Computed values

| Crystal | Case | Method | Remark | Result |
|---|---|---|---|---|
| stack of SiO2 on Si(001) under 1.5% biaxial compression | at interface 2 | TASK | one small model of the interface; the same calculation in HSE06 missed its lab check | VBO (VBM of Si minus VBM of amorphous SiO$_2$) 3.94 eV; height of the amorphous SiO$_2$ conduction band edge above that of Si 3.75 eV |
| van der Waals heterostructure of monolayer ZrSe$_2$ on polar monolayer In$_2$S$_3$ (α-In$_2$Se$_3$ structure) | 1×1 on 1×1 unit cells, mismatch taken up by the polar layer, its dipole directed away from ZrSe$_2$, which is on the side with sixfold coordination | HSE06 on r²SCAN+rVV10 geometries | not checked against measurements | ΔE$_v$ (ZrSe$_2$ edge minus polar-layer edge) 1.429 eV; valence band maximum of ZrSe$_2$ relative to the vacuum level below the polar layer -4.516 eV; CBM offset ΔE$_{CBM}$ of ZrSe$_2$ referenced to the polar layer 0.406 eV; ZrSe$_2$ CB edge vs. vacuum below the polar layer -3.343 eV |
| stack of SiO2 on Si0.75Ge0.25(001) strained to Si | at interface 2 | HISS | one small model of the interface; the alloy is an ordered stand-in; the same calculation in HSE06 missed its lab check | valence-band offset between Si$_{0.75}$Ge$_{0.25}$ and amorphous SiO$_2$, positive when the Si$_{0.75}$Ge$_{0.25}$ VBM is higher 4.90 eV; conduction band offset (CBO) of amorphous SiO$_2$ relative to Si$_{0.75}$Ge$_{0.25}$, positive if the amorphous SiO$_2$ CBM is higher 2.47 eV |